DFT results

* Y₁₁Ge₁₀ in I4/mmm, (101) slab: the study of a molecule's splitting in DFT (r²SCAN, on a path from the gas that only a learned potential relaxed) (remark: on the YGe side of (101)) dissociative adsorption barrier of gas-phase H₂ (r2SCAN) 0 eV